Simulation summary

Calculations on solid Ga(C12H22N3)H2 (C12H22N3 has SMILES CN(C)Cc1ccc(CNC(C)(C)C)[n-]1) (molecular crystal, space group C2/c, 4 formula units per primitive cell, hypothetical packing copied from the Al analogue) with rev-vdW-DF2 (remark: this method missed its lab check on differences between like compounds; this functional's sublimation energies depend on the pseudopotentials) yield a ΔE_sub (static, no vibrations) of 121.5 kJ mol⁻¹, a subl. enthalpy (298 K, ΔE_static − 2RT approximation) of 116.5 kJ mol⁻¹, a ΔE (crystal → unrelaxed gas-phase molecules) of 129.6 kJ mol⁻¹ and an energy change upon gas-phase geometry optimization of a molecule extracted from the crystal of -8.1 kJ mol⁻¹.
With r2SCAN+rVV10//rev-vdW-DF2, we obtain for MoO2Cl2 adsorbed on Mo(110) precovered with 7.1 CH3 per nm² (1.12 nm² cell) (remark: the same calculation in rev-vdW-DF2 missed its lab check on clean surfaces) a surface binding energy of the adsorbate, Eb (negative if bound) of -3.36 eV.
With r2SCAN-D4//PBE0-D3(BJ), we obtain for the gas-phase reaction Ge(OiPr)4 + HF → GeF(OiPr)3 + iPrOH (remark: not checked against measurements) an enthalpy change of the reaction at 298 K of -23.6 kJ mol⁻¹.
With HSE06 on r2SCAN geometries, we obtain for β-Ga2O3 (C2/m) with I on 2.78% of the O sites (1.6×10²¹ cm⁻³) (periodic array of neutral dopants, site beside 3 Ga (1 of them tetrahedral), at the undoped r2SCAN lattice, no spin-orbit coupling) (remark: not checked against measurements; forms that distort the whole host were lower) a penetration of the Fermi level into the conduction band of the impurity-free host with as many electrons in a uniform positive background of 1.434 eV.